According to transition-state theory on rev-vdW-DF2//r2SCAN+rVV10, the reaction N-[C2H6ClSi]* + MoO2Cl2 → N-MoOCl2(O[C2H6ClSi])* at a full inhibitor layer of dichlorodimethylsilane (bound by SiMe2Cl2 + H* → SiC2H6Cl* + HCl; 2.6 per nm²) on a-Si₃N₄ with an areal density of 4.3 per nm² for NH₂ and 4.3 per nm² for NH (1.16 nm² slab cell, gas phase at 10 Pa) (remark: not checked against measurements; an unconfirmed saddle; its edge-sharing tetrahedra may be unusually reactive; one patch of a glass that a learned potential made; the slab has a lower form; with estimated vibrations) has a log10 of the first-order rate constant for reaction of the adsorbed species, in s⁻¹, at 400 °C of -3.3.

At the transition-state theory on rev-vdW-DF2//r2SCAN+rVV10 level, the reaction Ru(EtCp)2 → Ru(EtCp)* + EtCp* (Ru(EtCp)2 = bis(ethylcyclopentadienyl)ruthenium) at a full inhibitor layer of 3-hexyne (bound by hexyne → C6H9* + ½ H2; 2.7 per nm²) on bare Cu(111) surface (1.48 nm² slab cell, gas phase at 10 Pa) (remark: not checked against measurements; a surface atom is drawn up, over an unknown barrier; from a constrained structure, not a true saddle; with estimated vibrations) shows a log10 of the first-order rate constant for reaction of the adsorbed species, in s⁻¹, at 250 °C of -20.4.

At the transition-state theory on optB88-vdW//r2SCAN+rVV10 level, the reaction [C3H7O]* + Hf(NMe2)4 → NMe2* + [C3H7O]Hf(NMe2)3 (Hf(NMe2)4 = tetrakis(dimethylamido)hafnium) at a full inhibitor layer of isopropanol (bound by iPrOH → C3H7O* + ½ H2; 4.0 per nm²), less one molecule per cell, on bare W(110) surface (1.48 nm² slab cell, gas phase at 10 Pa) (remark: not checked against measurements; from a constrained structure, not a true saddle; with estimated vibrations) shows a log10 of the first-order rate constant for reaction of the adsorbed species, in s⁻¹, at 250 °C of -4.2.

According to transition-state theory on optB88-vdW//r2SCAN+rVV10, the reaction PH3 → PH2* + H* on amorphous HfO2 with 6.7 OH per nm² (1.19 nm² cell, gas at 10 Pa) (remark: r2SCAN+rVV10 missed its lab check on sticking probabilities; a lower path may exist; one patch of a glass that a learned potential made; other bonds change too; with estimated vibrations) has a log10 of the first-order rate constant for reaction of the adsorbed species, in s⁻¹, at 250 °C of -7.2.

According to transition-state theory on rev-vdW-DF2//r2SCAN+rVV10, the reaction Ru(tmm)(CO)3 → Ru(tmm)(CO)2* + CO* (Ru(tmm)(CO)3 = tricarbonyl(trimethylenemethane)ruthenium) on bare Pt(111) surface (1.07 nm² slab cell, gas phase at 10 Pa) (remark: this method missed its lab check on sticking probabilities; its electronic state is in doubt; the adsorbed molecule has a nearly broken bond) has a log10 of the first-order rate constant for reaction of the adsorbed species, in s⁻¹, at 250 °C of 10.6.

At the transition-state theory on rev-vdW-DF2//r2SCAN+rVV10 level, the reaction [C5H5N]* + Ru(PhEt)(Et-chd) → [C5H5N]Ru(PhEt)* + Et-chd (Ru(PhEt)(Et-chd) = (1-ethyl-1,4-cyclohexadiene)(ethylbenzene)ruthenium) at a full inhibitor layer of pyridine (bound by pyridine → pyridine*; 2.5 per nm²), less one molecule per cell, on bare Ru(0001) surface (1.57 nm² slab cell, gas phase at 10 Pa) (remark: not checked against measurements; from a constrained structure, not a true saddle; its electronic state is in doubt; with estimated vibrations) shows a log10 of the first-order rate constant for reaction of the adsorbed species, in s⁻¹, at 250 °C of -8.6.

According to transition-state theory on optB88-vdW//r2SCAN+rVV10, the reaction MoO2Cl2 → MoO2Cl2* (between the inhibitors) at a full inhibitor layer of butylamine (bound by BuNH2 → C4H10N* + ½ H2; 5.9 per nm²), less one molecule per cell, on bare Mo(110) surface (1.54 nm² slab cell, gas phase at 10 Pa) (remark: not checked against measurements; from a constrained structure, not a true saddle; the adsorbed precursor is ionized, so this holds only at about one per cell; the inhibitors move aside, over an unknown barrier; the top may be a constrained point on the way into the layer; with estimated vibrations) has a log10 of the first-order rate constant for reaction of the adsorbed species, in s⁻¹, at 400 °C of 1.8.

At the transition-state theory on rev-vdW-DF2//r2SCAN+rVV10 level, the reaction Mo(cht)(CO)3 → C10H7MoO3* + H* (by C-H scission, on the surface's metal atoms; Mo(cht)(CO)3 = tricarbonyl(cycloheptatriene)molybdenum) on clean TiN(100) surface (1.16 nm² slab cell, gas phase at 10 Pa) (remark: this method missed its lab check on sticking probabilities; the adsorbed molecule has a nearly broken bond; with estimated vibrations) shows a log10 of the first-order rate constant for reaction of the adsorbed species, in s⁻¹, at 250 °C of -3.4.

At the transition-state theory on rev-vdW-DF2//r2SCAN+rVV10 level, the reaction O-H* + MoOCl4 → O-MoCl4(OH)* on amorphous Ta2O5 with 4.7 OH per nm² (1.27 nm² cell, gas at 10 Pa) (remark: this method missed its lab check on sticking probabilities; includes a surface proton's move; one patch of a glass that a learned potential made; the slab has a lower form; with estimated vibrations) shows a log10 of the first-order rate constant for reaction of the adsorbed species, in s⁻¹, at 250 °C of 6.3.

At the transition-state theory on optB88-vdW//r2SCAN+rVV10 level, the reaction Ru(acac)2(CO)2 → Ru(acac)2(CO)* + CO (Ru(acac)2(CO)2 = bis(acetylacetonato)dicarbonylruthenium) on methyl-terminated amorphous SiO₂ with residual OH (2.8 Si-CH₃ and 1.4 OH per nm²), a model of SiOCH (1.45 nm² slab cell, gas phase at 10 Pa) (remark: r2SCAN+rVV10 missed its lab check on sticking probabilities; one patch of a glass that a learned potential made; the slab may have a lower form; with estimated vibrations) shows a log10 of the first-order rate constant for reaction of the adsorbed species, in s⁻¹, at 250 °C of -3.9.

At the transition-state theory on ωB97M-V//r2SCAN+rVV10 level, the reaction BuSH → SBu* + H* (by S-H scission; BuSH = butanethiol) on a-TiO₂ (4.1 OH/nm²) (1.46 nm² slab cell, gas phase at 10 Pa) (remark: r2SCAN+rVV10 missed its lab check on sticking probabilities; one patch of a glass that a learned potential made; with estimated vibrations) shows a log10 of the first-order rate constant for reaction of the adsorbed species, in s⁻¹, at 250 °C of 7.6.

At the transition-state theory on HSE06-D3(BJ)//r2SCAN+rVV10 level, the reaction AlMe3 → AlMe2* + Me* (AlMe3 = trimethylaluminium) at a full inhibitor layer of (dimethylamino)trimethylsilane (bound by SiMe3(NMe2) + H* → SiC3H9* + C2H7N; 2.7 per nm²), less one molecule per cell, on a-Al₂O₃ (7.2 OH/nm²) (1.11 nm² slab cell, gas phase at 10 Pa) (remark: not checked against measurements; from a constrained structure, not a true saddle; one patch of a glass that a learned potential made; the slab has a lower form; with estimated vibrations) shows a log10 of the first-order rate constant for reaction of the adsorbed species, in s⁻¹, at 250 °C of -8.1.

At the transition-state theory on rev-vdW-DF2//r2SCAN+rVV10 level, the reaction Hf(NMe2)4 → C8H23HfN4* + H* (by C-H scission; Hf(NMe2)4 = tetrakis(dimethylamido)hafnium) at a full inhibitor layer of butylphosphonic acid (bound by BuPO3H2 → PC4H10O3* + H*; 3.8 per nm²), less one molecule per cell, on clean (001) surface of C54-type TiSi₂ (1.57 nm² slab cell, gas phase at 10 Pa) (remark: not checked against measurements; the slab has a lower form; with estimated vibrations) shows a log10 of the first-order rate constant for reaction of the adsorbed species, in s⁻¹, at 250 °C of -2.5.

At the transition-state theory on optB88-vdW//r2SCAN+rVV10 level, the reaction Ru(C6H6)(chd) → Ru(C6H6)* + chd (Ru(C6H6)(chd) = (benzene)(1,3-cyclohexadiene)ruthenium) on model native oxide of Mo: a-MoO₃, 4.1 OH nm⁻² (1.46 nm² slab cell, gas phase at 10 Pa) (remark: r2SCAN+rVV10 missed its lab check on sticking probabilities; a lower path may exist; an upper limit; from a constrained structure, not a true saddle; one patch of a glass that a learned potential made; with estimated vibrations) shows a log10 of the first-order rate constant for reaction of the adsorbed species, in s⁻¹, at 250 °C of -2.9.

According to transition-state theory on rev-vdW-DF2//r2SCAN+rVV10, the reaction Hacac → C5H8O2* (in which the surface's Si-Si bond parts; Hacac = acetylacetone (enol)) on Si(100)-(2×1):H with one H per dimer atom (1.18 nm² slab cell, gas phase at 10 Pa) (remark: this method missed its lab check on sticking probabilities; with estimated vibrations) has a log10 of the first-order rate constant for reaction of the adsorbed species, in s⁻¹, at 250 °C of -1.3.